Computed values

Task: estimate the transition-state theory on rev-vdW-DF2//r2SCAN+rVV10 result for the reaction O-H* + WCl5 → O-WCl4* + HCl on a-HfO<sub>2</sub> with a surface OH coverage of 6.7 per nm² (1.19 nm² supercell, gas pressure 10 Pa) (remark: this method missed its lab check on sticking probabilities; a higher saddle may lie on the way; includes a rearrangement of the surface; one patch of a glass that a learned potential made; other bonds change too; the saddle may be that of another motion; with estimated vibrations).
Answer: Arrhenius activation energy at 250 °C, relative to the adsorbed state 0.75 eV and log10 of the rate constant from the adsorbed state in s⁻¹ at 250 °C 4.7

Q: What does transition-state theory on r2SCAN+rVV10 give for the reaction Ru(tmm)(CO)3 → Ru(tmm)(CO)2* + CO (Ru(tmm)(CO)3 = tricarbonyl(trimethylenemethane)ruthenium) at a full inhibitor layer of butanal (bound by butanal → C4H8O*; 0.9 per nm²) on a-Si<sub>3</sub>N<sub>4</sub> with 4.3 NH<sub>2</sub>/nm² and 4.3 NH/nm² (1.16 nm² supercell, gas pressure 10 Pa) (remark: not checked against measurements; an unconfirmed saddle; its edge-sharing tetrahedra may be unusually reactive; one patch of a glass that a learned potential made; the slab has a lower form; with estimated vibrations)?
A: The Arrhenius activation energy at 250 °C, relative to the adsorbed state is 1.67 eV, the log10 of the frequency factor for reaction of the adsorbed molecule in s⁻¹ at 250 °C is 13.5, the log10 of the rate constant from the adsorbed state in s⁻¹ at 250 °C is -2.5, the log10(k<sub>rev</sub>/s⁻¹) at 250 °C is 3.6 and the log10 of the reactive uptake coefficient at 250 °C is -13.9.

Q: What does transition-state theory on r2SCAN+rVV10 give for the reaction [C6H4N3]* + Ru(tmm)(CO)3 → [C6H4N3]Ru(tmm)(CO)2* + CO (Ru(tmm)(CO)3 = tricarbonyl(trimethylenemethane)ruthenium) at a full inhibitor layer of benzotriazole (bound by benzotriazole + OH* → C6H4N3* + H2O; 2.1 per nm²) on amorphous SiO2 with 4.1 OH per nm² (1.45 nm² cell, gas at 10 Pa) (remark: not checked against measurements; from a constrained structure, not a true saddle; one patch of a glass that a learned potential made; the slab has a lower form; the true top may be higher; with estimated vibrations)?
A: The Arrhenius activation energy at 250 °C, relative to the adsorbed state is 1.06 eV, the log10 of the frequency factor for reaction of the adsorbed molecule in s⁻¹ at 250 °C is 11.9, the log10 of the rate constant from the adsorbed state in s⁻¹ at 250 °C is 1.7 and the log10 of the reactive uptake coefficient at 250 °C is -9.4.

Q: What does transition-state theory on rev-vdW-DF2//r2SCAN+rVV10 give for the reaction Ge2H6 → GeH2(GeH3)* + H* (opening one of the surface's Si-Si bonds) on Si(100)-(2×1), with one H on each dimer atom (1.18 nm² cell, gas at 10 Pa) (remark: this method missed its lab check on sticking probabilities)?
A: The Arrhenius activation energy at 250 °C, relative to the adsorbed state is 2.04 eV, the log10 of the rate constant from the adsorbed state in s⁻¹ at 250 °C is -6.8, the log10(k<sub>rev</sub>/s⁻¹) at 250 °C is -8.2 and the log10 of the reactive uptake coefficient at 250 °C is -20.4.